First-principles data

compound, symmetry, case, method, result
LuTeH, P-6m2, "(11-20) facet, 5.8 Å film", r2SCAN meta-GGA, VBM depth below vacuum 4.68 eV
barium palladium phosphide BaPd8P2, C2/m, "V_{Pd}⁰ center (site 3 of 4), 33-atom cell", r2SCAN meta-GGA, electronic DOS in a window of about ±0.4 eV centered on the Fermi energy 0.404 states/eV per atom